Formula, Functional, Remark, Result
PtGe₂(010)/CuBS₂(110) interface, r²SCAN+rVV10, this method failed a lab check: work of separation, W_sep 0.91 J m-2
Au(001)/MoN(0001) stack, r²SCAN+rVV10, -, W_sep 1.99 J m-2; interfacial work of adhesion (bounded above by 2γ of the metal) 1.99 J m-2; equilibrium contact angle 65 deg; interfacial spacing d 1.53 Å
SrBi₂Ta₂O₉(100)/t-ZrO₂(001) interface, r²SCAN+rVV10, -, W_sep 2.00 J m-2; shortest interatomic distance across the interface 2.15 Å; interfacial dipole 0.15 eV
Fm-3m Ir(110) on Pnnm InS(100), r²SCAN+rVV10, this method failed a lab check: work of separation, W_sep 2.55 J m-2